gas-phase reaction RhCp(chd) + NH3 → Rh(NH2)(chd) + CpH, chd: 1,3-cyclohexadiene
functional: ωB97M-V
remark: not checked against measurements; the saddle lies below the separated products; the barrier from the reactants' complex may be much higher
ΔH‡ (298 K), one step, relative to separated reactants: 169.4 kJ mol⁻¹
Gibbs free energy of activation at 298 K and 1 bar (one step, relative to separated reactants): 215 kJ mol⁻¹
Gibbs free energy of activation at 500 K and 1 bar (one step, relative to separated reactants): 246 kJ mol⁻¹
Gibbs free energy of activation at 700 K and 1 bar (one step, relative to separated reactants): 278 kJ mol⁻¹
Eyring activation entropy of one step at 298 K and 1 bar, with separated reactants as reference: -152 J/(mol K)

interstitial H in amorphous In-Ga-Zn oxide (In:Ga:Zn = 10:1:1), mean over samples
functional: HISS
remark: a learned potential made the glass; not checked against measurements; some of its traps are shallow in r2SCAN, and may ionise in a larger cell
energy separation EC − ET for the +1/-1 transition between the lowest-energy sites of the two charge states: -0.84 eV